Simulation summary

Calculations on I substituting for Se (site 1 of 2) in Cu3PS2Se2 in Pmn21 (1 in 8) with PBEsol+D3(BJ) (remark: doubtful: it includes the strain energy of another functional's geometry) yield a substitution energy of 0.41 eV.